Simulation summary

We ran DFT-LDA on neutral V(Sn) in a sheet of SnO (periodic cell with 36 atoms) and found that its electron work function is 5.5 eV.
We ran GGA-PBE on the (110) surface of PdPt2Ni [Pmmm] (4.5 Å film) and found that its electron work function is 5.3 eV.
When the (0 1 0) face of CoPtSi2 [#26] (slab thickness = 5.9 Å) is calculated with r²SCAN, the electron work function is 4.7 eV.
When TaN (phase not stated) is measured, the work function is 4.3 eV (film, approximate, gate metal). We ran DFT-LDA on the (11-20) face of θ-TaN (slab thickness = 10.3 Å) and found that its electron work function is 4.7 eV.
We ran vdW-DF-C09 on the (1 1 0) face of Hf3TiC2N2 [#99] (slab thickness = 9.1 Å) and found that its electron work function is 3.0 eV.
When the (0 0 1) face of CrTe [#225] (slab thickness = 14.3 Å) is calculated with GGA-PBE, the electron work function is 4.2 eV.
When the (1 1 0) face of Be2MnCo [#225] (slab thickness = 3.7 Å) is calculated with GGA-PBEsol, the electron work function is 4.7 eV.
When the (1 0 0) face of Fe5Ni [#65] (slab thickness = 6.0 Å) is calculated with GGA-PBE, the electron work function is 4.7 eV.